Simulation summary

## fluorine substituting for oxygen in amorphous InGaZnO4 with a low density of 4.75 g/cm³, at an O site originally bonded to Zn at 1.95 Å, Zn at 2.00 Å, Zn at 2.05 Å, In at 2.06 Å
HISS results
remark: a learned potential made the glass; not checked against measurements; one site in one model
transition level below conduction band (+1/-1): -0.68 eV